Calculations on AlCl3 adsorbed on α-quartz SiO2(10-10) with 7.6 vicinal silanols per nm² (coverage 0.76 per nm², intact) with HSE06-D3//r²SCAN+rVV10 (remark: the same calculation in r2SCAN+rVV10 missed its lab check) yield a binding energy relative to ½ Al2Cl6 (negative = more stable than ½ Al2Cl6) of -1.11 eV. With HSE06-D3(BJ) on r²SCAN+rVV10 geometries, we obtain for one O2 molecule on free-standing graphene with a six-atom hole (one ring) whose 6 rim atoms are replaced by N (remark: r2SCAN+rVV10 missed its lab check on the few such cases measured) an E_ads (physisorption, negative = bound) of -0.119 eV. Calculations on AlMe2Cl adsorbed on amorphous Al2O3 with 7.2 F per nm² (adsorbed as the whole molecule, 0.90 per square nanometre) with rev-vdW-DF2//r²SCAN+rVV10 (remark: not checked against measurements; one small patch, and a learned potential made the glass; the surface is metastable, as it has a lower form; a bond of the surface opens) yield an adsorption energy with respect to 1/2 (AlMe2Cl)2(g) of -1.14 eV. With rev-vdW-DF2//r²SCAN+rVV10, we obtain for AlMe3 adsorbed on bare anatase TiO2(001) (coverage 0.78 per nm², intact) (remark: not checked against measurements; the real surface's reconstruction is left out; at best metastable, as a reacted form is lower in r2SCAN+rVV10; a bond of the surface opens) an adsorption energy relative to ½ Al2Me6 of -1.68 eV. With r²SCAN+rVV10, we obtain for one HF molecule on free-standing monolayer h-BN with a ten-atom hole (two fused rings) whose 8 rim atoms each carry one H (the relaxed defect's two sides differ, and one is called the upper) (remark: r2SCAN+rVV10 missed its lab check on the few such cases measured) an adsorption energy (in its physisorption well on the upper side, negative if bound) of -0.350 eV and a barrier to pass through the sheet from its physisorption well on the upper side of 0.046 eV. With HSE06-D3//r²SCAN+rVV10, we obtain for AlMe2Cl adsorbed on β-Si3N4(0001) with 6.0 Cl and 6.0 NH per nm² (adsorbed as the whole molecule, 0.67 per square nanometre) (remark: not checked against measurements; at best metastable, as a reacted form is lower in r2SCAN+rVV10) an adsorption energy with respect to 1/2 (AlMe2Cl)2(g) of 0.19 eV. With r²SCAN+rVV10 on rescaled rev-vdW-DF2 geometries, we obtain for the boron atom adsorbed on the (0001) surface of ruthenium (1.7 B atoms per nm², energetically preferred site) (remark: the same calculation in rev-vdW-DF2 missed its lab check on pure metals) an E_ads(B) vs. BH3(g) − 3/2 H2(g) (exothermic if < 0) of -1.15 eV. Calculations on AlMe2Cl adsorbed on bare cubic TaN(100), distorted (coverage 0.65 per nm², intact) with r²SCAN+rVV10 (remark: this method missed its lab check; the thin slab distorts; the surface is metastable, as it has a lower form) yield an adsorption energy with respect to 1/2 (AlMe2Cl)2(g) of -2.08 eV. With RPBE-D3//r²SCAN+rVV10, we obtain for BH3 adsorbed on OH-terminated amorphous HfO2 (6.7 OH nm⁻²) (adsorbed as the whole molecule, 0.84 per square nanometre) (remark: not checked against measurements; one small patch, and a learned potential made the glass) a binding energy relative to ½ B2H6 (negative = more stable than ½ B2H6) of -0.59 eV. Calculations on the reaction GaCH3(g) → GaCH3* (adsorption of a growth species) on GaN(10-10) clean surface (1.32 nm² surface cell) with RPBE//r²SCAN+rVV10 (remark: not checked against measurements) yield an E_ad (< 0 for a bound adsorbate) of -1.78 eV. With BEEF-vdW on rescaled rev-vdW-DF2 geometries, we obtain for atomic H on the Pd(100) surface (1.6 H atoms/nm², most stable site) (remark: the same calculation in rev-vdW-DF2 missed its lab check on pure metals) a chemisorption energy of hydrogen (reference: 0.5 H2 gas, exothermic negative) of -0.23 eV. With r²SCAN+rVV10, we obtain for AlMe2Cl adsorbed on bare zinc-blende ZnS(110) (adsorbed as the whole molecule, 0.82 per square nanometre) (remark: this method missed its lab check) an adsorption energy with respect to 1/2 (AlMe2Cl)2(g) of -0.89 eV. With ωB97M-V//r²SCAN+rVV10, we obtain for AlCl3 on Ge(100)-(2×1) where every dimer carries one SH on one atom and one H on the other, the SH always on the same side of the row (adsorbed as the whole molecule, 0.78 per square nanometre) (remark: not checked against measurements) a binding energy relative to ½ Al2Cl6 (negative = more stable than ½ Al2Cl6) of -0.60 eV. Calculations on atomic P on the Rh(110) surface (1.6 P atoms/nm², most stable site) with rev-vdW-DF2 (remark: this method missed its lab check on pure metals) yield an E_ads(P) vs. PH3(g) − 3/2 H2(g) (exothermic if < 0) of -2.74 eV. Calculations on the reaction AlCH3(g) → AlCH3* (adsorption of a growth species) on clean AlN(11-20) (1.07 nm² cell) with r²SCAN+rVV10 (remark: not checked against measurements) yield an adsorption energy (negative if bound) of -3.14 eV. Calculations on AlCl3 on bare hex-La2O3(0001) (adsorbed as the whole molecule, 0.83 per square nanometre) with RPBE-D3//r²SCAN+rVV10 (remark: not checked against measurements) yield a binding energy relative to ½ Al2Cl6 (negative = more stable than ½ Al2Cl6) of -2.35 eV.